{"formula": "WMoN2", "sg": "P3m1", "xc": "vdW-DF-cx", "remark": "doubtful: it includes the strain energy of another functional's geometry", "E_rel (reference: P-6m2 ordering, 12% unlike pairs) [meV per atom]": -1.484}
{"formula": "Zn4S3Se", "sg": "Pm, No. 6", "xc": "DFT-PBEsol", "average volume per atom [Å³ per atom]": 20.0}
{"formula": "HfW2N3", "sg": "P-3m1, No. 164", "case": "at 8 GPa", "xc": "DFT-PBE", "DOS within ~0.2 eV of EF [states/eV per atom]": 0.404}
{"formula": "Sb2Se2Te", "case": "sheet, +1.6% biaxial strain in its plane", "xc": "DFT (LDA)", "mean distance to the closest neighbouring atom [Å]": 2.892, "thickness between the outermost atoms [Å]": 6.782, "minimum first-shell distance around Sb [Å]": 2.792, "longest Sb bond length in the first coordination shell [Å]": 2.977}
{"formula": "SnCdSSe", "case": "sheet", "xc": "DFT-PBEsol", "remark": "without LO-TO splitting", "highest phonon wavenumber at q = 0 (without LO–TO splitting) [cm⁻¹]": 270}
{"formula": "CoNi4Si10", "sg": "I4/mmm, No. 139", "xc": "PET-OMat-S (machine-learned potential)", "bulk elastic modulus [GPa]": 144}
{"formula": "perovskite lanthanum vanadite", "sg": "Pnma, No. 62", "xc": "DFT-PBEsol", "formation enthalpy [eV atom⁻¹]": -3.04}
{"formula": "Sc3InN4", "sg": "Pm-3m, No. 221", "case": "at 5 GPa", "xc": "MACE-MPA-0 (machine-learned potential)", "remark": "without LO-TO splitting", "highest phonon wavenumber at q = 0 (without LO–TO splitting) [cm⁻¹]": 511}
{"formula": "ScSbSe2Te", "case": "sheet", "xc": "WC", "theoretical lowest direct bandgap [eV]": 1.378}
{"formula": "In2Te3", "case": "sheet, on the lattice of Sb2Te3", "xc": "r2SCAN+SOC", "remark": "doubtful", "DOS within ~0.2 eV of EF [states/eV per atom]": 0.311}
{"formula": "Ge2Sb2Se5", "sg": "P-3m1, No. 164", "xc": "rev-vdW-DF2", "remark": "doubtful: the gap is so narrow that the bands may be crossed or inverted", "theoretical lowest direct bandgap [eV]": 0.036}
{"formula": "Ru3Co", "sg": "Imm2, No. 44", "xc": "WC", "theoretical electronic band gap [eV]": 0.00}